formula & space group & system & theory & result \\
\hline
PbSiGe$_2$ & #160 & antimony atom occupying a germanium lattice site ($\mathrm{Sb_{Ge}}$) (next to 1 Pb and 3 Si), 1 out of 14 & WC & density of states within about 0.4 eV of the Fermi level 0.221 states/eV per atom \\
Fe$_6$PtNi & #123 & neutral vacancy on the iron sublattice ($\mathrm{V_{Fe}}$) (next to 8 Fe), supercell of 32 atoms & rev-vdW-DF2 & density of states within about 0.4 eV of the Fermi level 1.051 states/eV per atom; spin polarisation near the Fermi level -60.35 %; net spin moment of the cell 67.25 μB; largest spin moment on one atom 2.849 μB \\
ZnSiSb$_2$(11$\bar{2}$0) slab & #160 & 4.3 Å thick film & r2SCAN+SOC & ionization energy 5.24 eV \\
CrAu4 & I4/m & (110) surface, 13.8 Å film & PBE & work function 4.92 eV \\